Simulation summary

[PET-OMAD-S (machine-learned potential)] WMoTe₂S₂, atomically thin sheet: energy of mixing from WMoTe4 and WMoS4 as such sheets = -78.67 meV/atom